DFT results

Sc3TiO6 (P-1)
functional: r²SCAN+U
Sc 3d orbital occupancy per atom: 1.2
occupied Sc 3d band centre relative to the VBM: -5.51 eV
Ti 3d orbital occupancy per atom: 2.1
occupied Ti 3d band centre relative to the VBM: -3.72 eV
O 2p orbital occupancy per atom: 5.0
occupied O 2p band centre relative to the VBM: -5.09 eV

BaThTe4 (C2/m)
functional: r²SCAN+rVV10
Ba 5p orbital occupancy per atom: 6.0
EF-referenced center of mass of the occupied Ba 5p partial DOS: -14.05 eV
Th 6d orbital occupancy per atom: 2.5
Th 5f orbital occupancy per atom: 0.6
EF-referenced center of mass of the occupied Th 5f partial DOS: -2.23 eV
Te 5s orbital occupancy per atom: 1.8

Cs3Ag2MnBr9 (P-3m1)
functional: r²SCAN+U+rVV10
Br 4p orbital occupancy per atom: 5.6
EF-referenced center of mass of the occupied Br 4p partial DOS: -1.98 eV

Bi3 Cs6 Ga1 (#11)
functional: r²SCAN+rVV10
Cs 5p orbital occupancy per atom: 6.0
occupied Cs 5p band centre relative to the VBM: -9.98 eV
Ga 4s orbital occupancy per atom: 1.2
occupied Ga 4s band centre relative to the VBM: -5.79 eV
Ga 4p orbital occupancy per atom: 2.0
Bi 6s orbital occupancy per atom: 1.7